Relaxed structures from a DFT study of H on N's site at the threading mixed (a+c) dislocation in AlN (P63mc)

They can include metastable forms and reference structures, such as a clean host or a free molecule. Learned potentials proposed many of the starting structures, and made any amorphous part.

The defect in the dipole's cell (Al336HN335), relaxed in r2SCAN:
672
Lattice="18.421 -18.8895 1.8583 18.7425 18.8895 -2.6399 0 0 9.9566" pbc="T T T"
N 22.879 11.661 -1.551
N 16.681 11.761 -1.515
N 15.213 14.56 -1.463
Al 27.509 7.255 -1.355
N 19.806 11.712 -1.447
Al 25.938 9.863 -1.254
N 18.417 14.444 -1.289
N 21.524 14.385 -1.298
Al 13.492 9.93 -1.18
Al 24.456 7.205 -1.056
Al 26.102 4.557 -1.002
Al 15.119 7.199 -1.015
Al 16.643 9.933 -0.974
Al 22.873 9.875 -0.998
Al 24.445 12.527 -1.022
Al 15.098 12.684 -1.02
N 20.381 17.109 -0.991
N 17.312 17.196 -0.98
Al 18.268 7.22 -0.895
Al 21.381 7.205 -0.907
Al 19.779 9.906 -0.907
Al 16.853 4.515 -0.802
Al 19.982 4.52 -0.765
Al 23.068 4.514 -0.824
Al 18.268 12.62 -0.831
Al 21.384 12.577 -0.838
Al 27.975 1.962 -0.73
Al 16.911 15.378 -0.656
Al 34.496 1.115 -0.629
Al 18.703 1.822 -0.573
Al 21.797 1.817 -0.587
Al 24.882 1.831 -0.637
Al 20.032 15.296 -0.602
Al 29.63 -0.635 -0.466
Al 31.132 1.642 -0.488
Al 23.613 -0.888 -0.366
Al 26.696 -0.841 -0.369
N 31.898 4.854 -0.358
Al 18.911 18.031 -0.287
N 30.343 -4.341 -0.096
Al 25.464 -3.586 -0.099
Al 9.436 0.451 -0.07
Al 33.356 3.76 -0.086
N 7.088 4.403 -0.018
Al 28.652 -3.487 0.125
Al 6.541 0.777 0.051
Al 3.482 0.873 0.055
Al 27.178 -6.279 0.181
Al 13.177 -3.666 0.239
N 8.832 7.076 0.297
Al 5.421 3.535 0.385
N 10.4 9.878 0.444
Al 30.335 -6.157 0.506
Al 30.501 3.903 0.532
N 10.374 4.253 0.475
N 28.901 4.818 0.458
N 27.433 7.31 0.524
N 8.702 -4.655 0.632
Al 8.616 3.424 0.598
N 11.969 7.093 0.641
N 25.886 9.906 0.632
Al 11.76 -6.346 0.717
Al 7.189 6.194 0.698
N 13.518 9.922 0.737
N 7.164 -7.272 0.798
N 24.428 7.215 0.831
N 26.066 4.561 0.877
N 15.135 7.181 0.898
N 16.662 9.921 0.935
N 22.849 9.893 0.895
N 24.395 12.572 0.867
N 15.145 12.661 0.894
Al 10.255 -8.991 0.998
Al 10.256 -3.858 0.993
N 13.69 4.4 0.958
Al 10.364 6.107 1.035
Al 29.017 6.515 0.996
N 18.281 7.208 1.01
N 21.38 7.203 0.99
N 19.777 9.911 0.995
Al 32.214 -3.335 1.094
N 32.738 -1.51 1.112
N 16.873 4.491 1.107
N 19.998 4.505 1.136
N 23.071 4.504 1.071
Al 27.46 9.057 1.078
N 18.267 12.634 1.075
N 21.357 12.603 1.059
Al 8.731 -6.4 1.209
N 5.798 -4.571 1.161
N 28.035 1.986 1.16
Al 11.937 8.95 1.177
N 29.652 -0.878 1.334
N 34.528 1.092 1.27
N 12.507 1.605 1.329
N 15.621 1.761 1.315
N 18.726 1.801 1.33
N 21.825 1.799 1.314
N 24.923 1.815 1.26
Al 25.996 6.355 1.346
Al 13.512 11.765 1.309
N 19.992 15.33 1.301
N 16.889 15.39 1.253
N 31.475 1.255 1.368
Al 13.565 6.248 1.407
Al 15.077 9.012 1.435
Al 24.406 8.992 1.387
N 7.783 -1.965 1.497
N 20.547 -0.906 1.542
N 23.634 -0.908 1.534
N 26.713 -0.864 1.526
Al 12.171 3.433 1.539
Al 27.643 3.774 1.452
Al 22.893 11.66 1.537
N 4.713 -1.833 1.596
N 11.321 -1.329 1.634
N 14.362 -0.99 1.638
N 17.455 -0.913 1.574
Al 16.726 6.312 1.589
Al 19.852 6.312 1.635
Al 22.942 6.305 1.56
Al 18.22 9.014 1.566
Al 21.329 8.995 1.553
Al 16.677 11.722 1.553
Al 19.808 11.697 1.631
Al 15.27 14.428 1.611
N 18.862 18.072 1.612
N 22.313 -14.388 1.709
N 19.197 -14.319 1.726
Al 7.36 -3.743 1.725
N 22.354 -3.619 1.743
Al 34.348 -0.72 1.693
Al 15.338 3.581 1.715
Al 24.64 3.622 1.673
N 19.255 -3.605 1.762
N 25.484 -3.61 1.81
N 9.411 0.482 1.793
Al 18.472 3.614 1.778
Al 21.574 3.609 1.765
N 33.356 3.795 1.774
Al 18.41 14.408 1.791
Al 21.514 14.363 1.785
Al 18.827 -17.952 1.94
N 16.128 -14.24 1.888
N 20.928 -11.68 1.872
N 24.073 -11.748 1.929
N 22.547 -9.022 1.936
N 20.942 -6.312 1.881
N 24.063 -6.332 1.92
N 16.181 -3.62 1.87
Al 31.283 -0.508 1.877
N 6.551 0.818 1.94
Al 26.565 0.979 1.891
N 17.832 -11.624 1.973
N 19.432 -8.979 1.962
N 17.85 -6.288 1.967
Al 4.364 -3.641 1.969
N 28.658 -3.583 2.039
Al 14.138 0.839 2.011
N 3.503 0.903 1.954
Al 17.217 0.903 1.995
Al 20.311 0.908 1.984
Al 23.416 0.91 1.957
N 25.686 -9.054 2.054
N 16.353 -8.943 2.135
N 27.199 -6.312 2.09
N 13.153 -3.745 2.106
Al 29.774 1.836 2.06
Al 33.04 1.994 2.058
Al 17.304 17.142 2.121
Al 20.356 17.081 2.087
Al 20.72 -15.287 2.211
N 14.779 -11.535 2.243
N 14.782 -6.316 2.192
Al 19.036 -1.793 2.216
Al 22.126 -1.801 2.195
Al 25.227 -1.774 2.208
Al 28.323 -1.717 2.221
Al 11.172 0.523 2.178
Al 17.651 -15.218 2.301
Al 15.96 -1.811 2.288
Al 9.484 -1.491 2.338
Al 6.332 -1.017 2.275
Al 3.233 -0.919 2.325
N 5.442 3.571 2.292
Al 22.466 -12.618 2.424
N 30.39 -6.185 2.427
Al 20.823 -4.501 2.384
Al 23.939 -4.506 2.407
Al 12.905 -1.955 2.397
N 30.384 3.68 2.42
Al 19.368 -12.564 2.452
Al 20.98 -9.897 2.514
N 13.27 -8.928 2.46
Al 19.408 -7.187 2.53
Al 22.505 -7.214 2.498
Al 17.749 -4.488 2.461
N 8.628 3.429 2.488
Al 16.306 -12.5 2.64
Al 17.9 -9.857 2.622
Al 24.097 -9.944 2.556
Al 25.634 -7.226 2.6
N 11.709 -6.315 2.596
Al 27.096 -4.473 2.553
Al 8.186 1.588 2.648
N 7.214 6.213 2.606
N 11.717 -11.522 2.698
Al 27.238 -9.972 2.742
Al 16.351 -7.171 2.7
Al 14.722 -4.528 2.66
Al 5.103 1.743 2.652
Al 2.025 1.813 2.656
Al 28.785 -7.16 2.835
N 10.131 -3.643 2.766
Al 31.926 4.606 2.764
N 8.839 8.906 2.8
Al 14.848 -9.799 2.889
N 10.196 -8.956 2.879
N 28.983 6.367 2.874
Al 13.296 -7.167 3.021
Al 30.369 -4.346 2.99
N 32.148 -3.459 2.97
Al 7.092 4.366 3.045
N 10.418 6.108 2.958
N 27.426 8.991 2.962
Al 13.301 -12.381 3.056
N 8.674 -6.342 3.088
Al 11.696 -4.526 3.105
N 11.968 8.935 3.094
N 25.952 6.309 3.237
N 13.536 11.758 3.23
Al 11.788 -9.79 3.289
N 27.576 3.669 3.34
N 13.592 6.231 3.318
N 15.097 9.004 3.347
N 24.373 8.969 3.278
N 12.15 3.443 3.431
Al 8.802 7.066 3.358
N 22.877 11.663 3.429
Al 10.254 -7.211 3.464
N 34.278 -0.706 3.546
Al 29.146 4.6 3.535
N 16.724 6.296 3.495
N 19.831 6.294 3.537
N 22.906 6.281 3.457
N 18.223 9.007 3.471
N 21.312 8.987 3.45
Al 10.367 9.872 3.504
N 16.701 11.719 3.466
N 19.811 11.709 3.532
N 15.32 14.414 3.504
N 7.263 -3.655 3.592
N 15.317 3.56 3.622
N 24.586 3.587 3.568
Al 10.422 4.284 3.562
Al 27.5 7.244 3.624
N 31.352 -0.525 3.727
N 18.44 3.589 3.682
N 21.53 3.579 3.666
Al 11.95 7.105 3.702
Al 25.934 9.865 3.729
N 18.425 14.442 3.699
N 21.525 14.388 3.683
N 18.85 -17.923 3.843
Al 8.819 -4.606 3.751
N 26.456 0.925 3.796
N 29.555 1.277 3.833
Al 13.494 9.917 3.798
Al 7.203 -7.236 3.898
N 4.301 -3.593 3.863
N 14.11 0.803 3.907
N 17.18 0.87 3.894
N 20.265 0.875 3.886
N 23.355 0.873 3.858
N 33.022 2.068 3.941
Al 24.45 7.208 3.923
Al 32.701 -1.638 3.985
Al 13.667 4.445 4.02
Al 26.099 4.569 3.982
Al 15.119 7.194 3.964
Al 16.653 9.91 4.012
Al 22.871 9.878 3.981
Al 24.443 12.529 3.958
Al 15.129 12.614 3.995
N 20.371 17.112 3.99
N 17.294 17.185 4.017
N 20.736 -15.259 4.114
N 18.994 -1.827 4.116
N 22.085 -1.834 4.097
N 25.185 -1.818 4.113
N 28.275 -1.74 4.115
N 11.153 0.554 4.054
Al 18.27 7.213 4.086
Al 21.379 7.205 4.072
Al 19.779 9.904 4.073
Al 18.271 12.614 4.148
Al 21.384 12.579 4.142
N 17.656 -15.194 4.194
N 15.917 -1.852 4.184
N 9.424 -1.382 4.241
N 6.273 -0.961 4.178
N 3.178 -0.871 4.225
Al 16.852 4.513 4.177
Al 19.98 4.518 4.214
Al 23.063 4.517 4.155
N 22.475 -12.595 4.326
N 19.363 -12.545 4.347
Al 5.81 -4.588 4.259
N 20.79 -4.525 4.284
N 23.918 -4.531 4.314
N 12.884 -2.013 4.277
Al 24.882 1.831 4.324
Al 27.919 1.969 4.257
Al 16.888 15.353 4.33
N 20.97 -9.89 4.413
N 19.378 -7.198 4.426
N 22.491 -7.223 4.401
N 17.703 -4.519 4.354
Al 34.485 1.019 4.368
Al 31.4 1.248 4.378
Al 12.507 1.674 4.399
Al 15.604 1.793 4.39
Al 18.703 1.82 4.405
Al 21.797 1.815 4.389
Al 20.028 15.297 4.381
N 16.288 -12.49 4.524
N 17.873 -9.855 4.514
N 24.103 -9.938 4.462
N 25.638 -7.237 4.511
N 14.658 -4.568 4.545
N 27.091 -4.493 4.465
Al 29.653 -0.592 4.459
N 8.134 1.651 4.539
Al 17.382 -17.002 4.586
N 16.301 -7.194 4.589
Al 7.73 -2.036 4.598
Al 20.526 -0.888 4.619
Al 23.613 -0.889 4.611
Al 26.691 -0.831 4.601
N 5.06 1.79 4.551
N 1.976 1.854 4.556
N 31.874 4.698 4.639
Al 4.681 -1.863 4.675
Al 11.29 -1.208 4.731
Al 14.347 -0.946 4.715
Al 17.438 -0.888 4.652
Al 18.887 18.026 4.698
Al 19.239 -14.353 4.81
Al 22.337 -14.415 4.783
N 14.796 -9.834 4.774
N 28.804 -7.185 4.752
Al 19.241 -3.588 4.841
Al 22.334 -3.602 4.817
N 13.239 -12.48 4.926
N 13.234 -7.209 4.905
N 30.362 -4.361 4.887
Al 25.456 -3.586 4.878
Al 9.437 0.452 4.908
Al 33.419 3.729 4.862
Al 16.19 -14.288 4.97
Al 24.068 -11.758 4.998
Al 20.942 -11.692 4.951
Al 19.44 -8.978 5.043
Al 22.54 -9.02 5.011
Al 20.934 -6.3 4.959
Al 24.044 -6.318 4.992
N 11.609 -4.612 4.975
Al 16.179 -3.595 4.957
Al 6.542 0.778 5.03
Al 3.484 0.872 5.035
N 7.088 4.402 4.96
Al 17.864 -11.642 5.058
Al 25.665 -9.05 5.122
Al 17.852 -6.279 5.052
Al 28.628 -3.516 5.064
N 11.738 -9.851 5.17
Al 16.371 -8.955 5.227
Al 27.172 -6.286 5.159
Al 13.175 -3.669 5.219
Al 14.82 -11.606 5.344
N 10.196 -7.26 5.344
Al 14.8 -6.3 5.289
N 8.83 7.072 5.275
Al 5.422 3.535 5.364
N 10.389 9.864 5.419
Al 30.322 -6.207 5.482
N 10.374 4.252 5.454
N 29.128 4.532 5.46
N 27.484 7.22 5.502
Al 13.31 -8.955 5.558
N 8.702 -4.654 5.612
Al 8.616 3.424 5.576
N 11.968 7.091 5.619
N 25.909 9.873 5.613
Al 11.759 -6.35 5.698
Al 32.12 -3.646 5.745
Al 30.722 3.686 5.726
Al 7.188 6.192 5.676
N 13.514 9.92 5.715
Al 11.8 -11.591 5.811
N 7.16 -7.268 5.78
N 32.715 -1.753 5.839
N 24.449 7.197 5.813
N 24.401 12.56 5.846
N 13.69 4.4 5.937
N 26.124 4.527 5.867
Al 29.068 6.352 5.902
N 15.135 7.183 5.877
N 16.654 9.935 5.921
N 22.857 9.887 5.874
N 15.102 12.696 5.905
Al 10.254 -8.998 5.982
Al 10.257 -3.859 5.978
N 23.084 4.502 6.049
Al 10.363 6.105 6.014
N 18.281 7.212 5.99
N 21.385 7.202 5.969
Al 27.486 8.997 6.042
N 19.776 9.915 5.974
N 21.355 12.602 6.039
N 5.797 -4.569 6.141
N 27.991 1.849 6.141
N 16.874 4.492 6.085
N 20.001 4.506 6.115
N 18.254 12.641 6.051
Al 8.731 -6.401 6.189
N 24.911 1.805 6.229
N 31.203 1.912 6.164
Al 11.933 8.947 6.156
N 16.816 15.404 6.237
N 29.741 -0.792 6.331
N 34.41 1.064 6.267
N 12.507 1.604 6.308
N 15.62 1.761 6.294
N 18.725 1.802 6.308
N 21.821 1.799 6.291
Al 26.018 6.323 6.329
Al 13.481 11.763 6.294
N 19.97 15.332 6.283
Al 27.686 3.655 6.409
Al 13.565 6.248 6.386
Al 15.074 9.017 6.416
Al 24.415 8.98 6.364
N 17.324 -16.969 6.486
N 7.781 -1.964 6.477
N 20.546 -0.906 6.521
N 23.634 -0.908 6.513
N 26.707 -0.869 6.501
Al 12.171 3.433 6.518
Al 22.949 6.302 6.539
Al 18.215 9.023 6.546
Al 21.33 8.996 6.531
Al 22.893 11.657 6.515
Al 16.652 11.755 6.536
Al 15.081 14.548 6.542
N 4.708 -1.831 6.576
N 11.318 -1.332 6.613
N 14.36 -0.992 6.616
N 17.454 -0.914 6.553
Al 34.2 -0.804 6.575
Al 24.653 3.614 6.643
Al 16.727 6.313 6.568
Al 19.854 6.315 6.614
Al 19.798 11.704 6.609
N 18.856 18.079 6.593
N 22.316 -14.388 6.687
N 19.205 -14.323 6.705
Al 7.36 -3.742 6.704
N 19.253 -3.606 6.74
N 22.352 -3.62 6.721
Al 15.339 3.581 6.693
Al 21.579 3.609 6.743
N 16.179 -3.623 6.849
N 25.476 -3.613 6.786
N 9.41 0.482 6.771
Al 18.474 3.615 6.757
N 33.373 3.831 6.756
Al 18.364 14.419 6.76
Al 21.501 14.364 6.763
Al 18.831 -17.964 6.925
N 16.155 -14.244 6.857
N 20.929 -11.681 6.851
N 24.073 -11.748 6.907
N 17.835 -11.626 6.949
N 19.43 -8.98 6.94
N 22.545 -9.023 6.915
N 17.847 -6.292 6.946
N 20.94 -6.312 6.859
N 24.059 -6.332 6.897
Al 4.363 -3.639 6.95
N 6.548 0.818 6.919
N 3.493 0.903 6.934
Al 23.405 0.91 6.937
Al 26.504 0.955 6.906
Al 29.621 1.034 6.85
N 25.684 -9.054 7.032
N 28.637 -3.56 6.96
Al 14.137 0.838 6.99
Al 17.216 0.903 6.973
Al 20.308 0.908 6.963
Al 32.936 2.04 7.042
N 16.346 -8.955 7.113
N 27.193 -6.307 7.067
N 13.15 -3.75 7.085
Al 31.296 -1.566 7.063
Al 20.349 17.084 7.064
Al 17.284 17.162 7.072
Al 20.724 -15.289 7.19
N 14.777 -11.575 7.222
N 14.778 -6.324 7.172
Al 19.035 -1.794 7.195
Al 22.124 -1.802 7.174
Al 25.218 -1.785 7.192
Al 28.293 -1.713 7.189
Al 11.172 0.523 7.156
Al 17.661 -15.234 7.27
Al 15.959 -1.813 7.266
Al 9.48 -1.486 7.315
Al 6.328 -1.016 7.255
Al 3.225 -0.919 7.304
N 5.44 3.571 7.27
Al 19.371 -12.567 7.429
Al 22.467 -12.619 7.402
N 13.265 -8.95 7.439
N 30.339 -6.239 7.393
Al 17.748 -4.49 7.439
Al 20.821 -4.502 7.363
Al 23.935 -4.509 7.387
Al 12.904 -1.959 7.377
H 30.63 4.114 7.412
Al 20.98 -9.898 7.492
Al 24.095 -9.944 7.534
Al 19.407 -7.188 7.508
Al 22.502 -7.215 7.477
Al 27.089 -4.462 7.532
N 8.627 3.429 7.466
Al 16.321 -12.511 7.616
Al 17.901 -9.86 7.599
Al 25.629 -7.224 7.579
N 11.709 -6.327 7.575
Al 14.72 -4.534 7.639
N 31.869 -3.539 7.577
Al 8.184 1.589 7.626
Al 5.098 1.743 7.63
Al 2.009 1.811 7.634
N 7.215 6.213 7.585
N 11.734 -11.58 7.678
Al 27.232 -9.98 7.722
Al 16.348 -7.179 7.677
N 10.131 -3.653 7.75
Al 28.761 -7.186 7.825
Al 32.105 4.794 7.781
N 29.009 6.35 7.787
N 8.841 8.907 7.78
Al 14.844 -9.822 7.86
N 10.207 -8.985 7.859
Al 30.28 -4.404 7.942
N 10.418 6.109 7.936
N 27.437 8.984 7.927
Al 13.308 -12.464 7.987
Al 13.293 -7.184 7.998
Al 7.091 4.366 8.023
N 8.679 -6.356 8.066
Al 11.695 -4.537 8.085
N 11.969 8.938 8.072
N 25.973 6.298 8.219
N 13.525 11.77 8.21
Al 11.793 -9.836 8.268
N 27.6 3.629 8.276
N 13.593 6.233 8.296
Al 8.803 7.067 8.337
N 15.094 9.012 8.326
N 24.379 8.964 8.254
Al 10.256 -7.234 8.44
N 12.151 3.444 8.409
N 22.912 6.279 8.434
N 18.216 9.019 8.449
N 21.313 8.988 8.428
N 34.292 -0.629 8.493
N 24.593 3.579 8.536
Al 10.423 4.285 8.541
N 16.724 6.299 8.473
N 19.831 6.297 8.514
Al 10.371 9.879 8.486
N 7.262 -3.662 8.57
N 31.285 -0.709 8.643
N 15.317 3.561 8.6
N 21.533 3.58 8.643
Al 28.989 4.715 8.623
Al 8.818 -4.618 8.728
N 29.474 1.083 8.69
N 18.441 3.591 8.66
Al 11.951 7.108 8.68
N 18.822 -17.928 8.825
N 4.296 -3.598 8.842
N 23.355 0.875 8.839
N 26.456 0.932 8.808
Al 7.211 -7.257 8.872
N 14.111 0.805 8.885
N 17.181 0.871 8.873
N 20.265 0.877 8.864
N 32.942 2.089 8.925
N 11.152 0.555 9.031
Al 13.668 4.447 8.998
N 20.733 -15.262 9.092
N 18.994 -1.825 9.094
N 22.084 -1.833 9.075
N 25.18 -1.818 9.092
N 28.244 -1.771 9.063
N 17.65 -15.206 9.163
Al 5.809 -4.594 9.236
N 15.918 -1.85 9.162
N 9.425 -1.383 9.218
N 6.272 -0.964 9.156
N 3.175 -0.872 9.204
N 22.476 -12.596 9.304
N 19.366 -12.549 9.325
N 17.706 -4.515 9.332
N 20.792 -4.523 9.263
N 23.921 -4.531 9.294
N 12.885 -2.011 9.255
Al 32.792 -1.121 9.329
N 20.972 -9.89 9.391
N 24.105 -9.938 9.441
N 19.381 -7.195 9.404
N 22.493 -7.223 9.38
N 27.103 -4.486 9.447
Al 12.507 1.674 9.377
Al 15.605 1.795 9.368
Al 17.33 -17.018 9.547
N 16.301 -12.481 9.506
N 17.879 -9.85 9.491
N 25.641 -7.235 9.49
N 14.66 -4.564 9.522
N 8.134 1.65 9.517
N 5.06 1.789 9.529
N 1.976 1.857 9.531
N 16.307 -7.183 9.565
Al 7.73 -2.04 9.575
Al 17.439 -0.886 9.63
Al 20.526 -0.887 9.598
N 14.81 -9.801 9.743
N 28.807 -7.182 9.743
Al 4.679 -1.865 9.652
Al 11.291 -1.207 9.709
Al 14.348 -0.945 9.692
Al 19.236 -14.359 9.786
Al 22.335 -14.416 9.762
Al 19.243 -3.585 9.819
Al 22.337 -3.601 9.796
N 13.272 -12.388 9.859
Al 20.944 -11.693 9.929
N 13.237 -7.201 9.881
Al 20.937 -6.298 9.938
Al 16.181 -3.592 9.934
Al 16.221 -14.278 9.959
Al 24.069 -11.758 9.977
Al 17.875 -11.635 10.039
Al 19.445 -8.975 10.022
Al 22.542 -9.019 9.99
Al 17.857 -6.273 10.03
Al 24.047 -6.317 9.971
N 11.613 -4.61 9.954
N 11.742 -9.84 10.147
Al 25.668 -9.048 10.1
Al 16.383 -8.938 10.203
Al 14.851 -11.553 10.316
N 10.198 -7.256 10.32
Al 14.803 -6.294 10.265
Al 13.315 -8.944 10.533
Al 11.805 -11.573 10.778
N 17.331 -16.936 11.442
